Simulation summary

Task: estimate the HSE06 hybrid DFT result for a Si vacancy near the interface of SiO2 on 4H-SiC(1-100) (3.7 Å into the 4H-SiC from interface 1, at a site bonded to 4 C) (remark: one site in one model; the defect moves or rebonds away from this site; this method missed its lab check; includes rebonding).
Answer: Franck–Condon level for 0 → -1 above the valence band top of 4H-SiC 3.01 eV, energy gained by relaxing the defect in charge state -1 from the geometry of charge state 0 0.93 eV, Franck–Condon level for -1 → 0 above the valence band top of 4H-SiC 1.06 eV, energy gained by relaxing the defect in charge state 0 from the geometry of charge state -1 1.02 eV and offset ΔQ of the potential energy minima in the configuration coordinate diagram, 0/-1 10.0 amu^½ Å